Computed values

electron-impact cracking of Ru(CO)4(NH3) gas to Ru(CO)4⁺ + NH3 + 2e⁻ was studied in r²SCAN-D4//ωB97X-D3(BJ) (remark: not checked against measurements), where its 0 K thermochemical threshold energy equals 8.68 eV.